Computed values

a GaAs/AlP$_{1-x}$Sb$_x$ (x = 0.0625) heterostructure, pseudomorphic on GaAs(001) was studied in HSE06 + spin-orbit coupling, where its electron barrier from the first layer into the second equals -0.304 eV, its hole barrier from the first layer into the second equals 0.673 eV, its calculated first layer's gap equals 1.304 eV and its calculated second layer's gap equals 1.674 eV. Within HSE06 + spin-orbit coupling, an AlAs$_{1-x}$P$_x$ (x = 0.5)/Al$_x$Ga$_{1-x}$P (x = 0.3125) heterostructure, pseudomorphic on GaP(001) is found to have an electron barrier from the first layer into the second of 0.373 eV, a hole barrier from the first layer into the second of -0.007 eV, a calculated first layer's gap of 1.852 eV and a calculated second layer's gap of 2.218 eV. Within HSE06 + spin-orbit coupling, an AlAs/In$_x$Al$_{1-x}$P (x = 0.375) heterostructure, pseudomorphic on AlAs(110) is found to have an electron barrier from the first layer into the second of -0.032 eV, a hole barrier from the first layer into the second of 0.220 eV, a calculated first layer's gap of 1.992 eV and a calculated second layer's gap of 2.181 eV. Within HSE06 + spin-orbit coupling, a Cd$_x$Mg$_{1-x}$Te (x = 0.75)/Cd$_x$Mg$_{1-x}$Te (x = 0.875) heterostructure, pseudomorphic on CdTe(001) is found to have an electron barrier from the first layer into the second of -0.114 eV, a hole barrier from the first layer into the second of -0.078 eV, a calculated first layer's gap of 1.643 eV and a calculated second layer's gap of 1.450 eV.